{"compound": "HgGa4As4S", "space_group": "I-4", "system": "temperature: 300, grain: 20", "method": "r2SCAN+rVV10", "phonon thermal conductivity κ_ph in the direction where it is highest, from the Boltzmann equation with r2SCAN at 300 K [W m⁻¹ K⁻¹]": 4.28, "r2SCAN-BTE orientationally averaged lattice thermal conductivity at 300 K in the isotopically pure limit [W m⁻¹ K⁻¹]": 4.06, "4ph scattering rate Γ_4ph normalised by the total rate for heat-carrying modes at 300 K (BTE with r2SCAN force constants) [%]": 14.5, "phonon mean free path at 50% cumulative lattice thermal conductivity at 300 K (BTE, r2SCAN) [nm]": 127.8, "lattice contribution to the thermal conductivity along a at 300 K (Boltzmann transport, r2SCAN functional) [W m⁻¹ K⁻¹]": 3.91, "κ_lat,b (300 K, BTE, r2SCAN) [W m⁻¹ K⁻¹]": 3.91}
{"compound": "ordered Ga0.75Al0.25Se", "space_group": "P6_3mc, no. 186", "method": "HSE06 with independent particles, at long wavelengths", "zero-frequency IPA birefringence from the HSE06 band structure": 0.087, "long-wavelength refractive index (HSE06-IPA)": 2.56}
{"compound": "Ni3Sc2Si", "space_group": "R-3m, no. 166", "method": "r²SCAN", "D_calc [g/cm³]": 5.97, "energy relative to competing phases [meV atom⁻¹]": 23, "cohesive energy (E_coh) [eV/atom]": 5.16, "D(E_F) [per eV per atom]": 0.48}
{"compound": "Mn3C", "space_group": "Pnma", "method": "r²SCAN", "bulk elastic modulus [GPa]": 116}
{"compound": "RbIF4", "space_group": "I4/mcm, no. 140", "method": "r2SCAN+rVV10", "D_calc [g/cm³]": 3.92, "energy relative to competing phases [meV atom⁻¹]": 17, "cohesive energy (E_coh) [eV/atom]": 3.03}
{"compound": "BiGa2AlB4O12", "space_group": "C2, no. 5", "method": "r²SCAN", "G-modulus [GPa]": 78, "Young's modulus E [GPa]": 207}
{"compound": "Sr3N2", "space_group": "Ia-3, no. 206", "method": "MPB, on r2SCAN with the gap of HSE06", "minimum pitch between two waveguides at 1550 nm [nm]": 1711}
{"compound": "chalcopyrite ZnSiAs2", "method": "r2SCAN+rVV10", "bulk elastic modulus [GPa]": 80}
{"compound": "Cu2CoTeO6", "space_group": "I212121", "method": "r2SCAN+U", "max. atomic moment [μ_B]": 2.58, "μ_0M [T]": 0.00, "magnetic energy difference ΔE = E_other − E_FM (lowest-energy other order) [meV per magnetic atom]": -11}
{"compound": "Al2Sr3O6", "space_group": "I4/mmm, no. 139", "method": "PBE0", "low-frequency dielectric constant": 12}
{"compound": "FeMgBr4", "space_group": "R-3m, no. 166", "method": "r2SCAN+U", "D_calc [g/cm³]": 4.02, "energy relative to competing phases [meV atom⁻¹]": 1}
{"compound": "InMg2AgTe4 (1 0 2) surface", "space_group": "I-42m, no. 121", "method": "r²SCAN", "specific surface energy [J/m^2]": 0.3}
{"compound": "InCd2CuSe4", "space_group": "I-42m, no. 121", "method": "r²SCAN", "G-modulus [GPa]": 19, "Young's modulus E [GPa]": 50}
{"compound": "Na3Bi2B3O9", "space_group": "P2_1/c, no. 14", "method": "r2SCANh", "calculated bandgap [eV]": 4.6}
{"compound": "Ta5W4", "space_group": "I4/mmm", "method": "r²SCAN", "G-modulus [GPa]": 65, "Young's modulus E [GPa]": 180}
{"compound": "In2TeSe2", "space_group": "I4_1md, no. 109", "method": "AMSET without the carriers' screening of phonons (r2SCAN's bands fitted to HSE06's, with spin-orbit coupling)", "polar optical phonon (POP) fraction of intrinsic hole scattering at 900 K [%]": 96, "ratio of the maximum p-type power factor along the best axis to the worst-axis power factor at the same carrier concentration (AMSET, 900 K)": 1.0, "(S²σ)_max for hole doping along the highest-PF axis (AMSET, T = 900 K) [μW/(cm K²)]": 1.6, "σ (p = 10¹⁹ cm⁻³, 900 K, AMSET) [S/cm]": 3, "μ_h (p = 10¹⁹ cm⁻³, 900 K, AMSET) [cm²/Vs]": 2}
{"compound": "Cd3NaRbO4", "space_group": "Cm, no. 8", "method": "r²SCAN", "cell volume per atom [Å³/atom]": 17}
{"compound": "ErSi", "space_group": "Cmcm, no. 63", "method": "optB86b-vdW", "heat of formation [eV/atom]": -0.9}
{"compound": "Nb3B3C (1 1 1) surface", "space_group": "Cmcm, no. 63", "method": "r2SCAN+rVV10", "WF [eV]": 4.1}
{"compound": "Mg2SeS", "space_group": "R-3m", "system": "temperature: 300", "method": "HSE", "lattice thermal conductivity along the c axis at 300 K (BTE, HSE06) [W m⁻¹ K⁻¹]": 5.10}
{"compound": "ZrSnO3", "space_group": "R-3", "system": "start: r²SCAN, carriers: holes", "method": "G0W0 from r2SCAN, with spin-orbit coupling where it matters, averaged at 300 K, over all directions", "direction-averaged hole mass from G0W0 [m0]": 0.56}
{"compound": "Ti4Tl2O9", "space_group": "C2/m, no. 12", "method": "G0W0 with the Bethe-Salpeter equation (from r2SCAN)", "calculated optical band gap (G0W0-BSE) [eV]": 4.07, "lowest G₀W₀-BSE excitation energy at Q = 0 [eV]": 4.10, "calculated electron–hole binding energy counted in the optical gap E_opt [eV]": 0.65}
{"compound": "TlCsTe5 (0 1 0) surface", "space_group": "Cmcm, no. 63", "method": "r2SCAN+rVV10", "valence band maximum below the vacuum level [eV]": 3.6}
{"compound": "BiCa4Br5", "space_group": "C2/m, no. 12", "method": "G0W0 from r2SCAN, with spin-orbit coupling where it matters, at 300 K", "valence-band density of states mass from G₀W₀ [m0]": 1.33}